Computed values

| formula | system | method | remark | average bond length around As [Å] | smallest first-neighbour distance around arsenic [Å] | longest bond length around As [Å] | As offset from the regular lattice position [Å] | average distance from the original host atom to its nearest neighbors before substitution [Å] | mean stress-free linear lattice strain [%] |
|---|---|---|---|---|---|---|---|---|---|
| heavily arsenic-doped β-Ga2O3 (C2/m) with dopants occupying 8.33% of the gallium sites (3.2×10²¹ atoms/cm³) | neutral charge state, periodic dopant images, 6 O nearest neighbours, cell held at the pristine r2SCAN lattice, point symmetry m (Cs) | r2SCAN | not checked against measurements | 2.117 | 1.928 | 2.331 | 0.08 | 1.998 | 0.934 |